Simulation summary

r2SCAN predicts that La2B3C (Amm2) (remark: doubtful: the cell and its end members may not have kept one structure) has an energy of mixing ΔE_mix (reference states: LaC2 and LaB2, both in space group I4/mmm) of -38.08 meV per atom.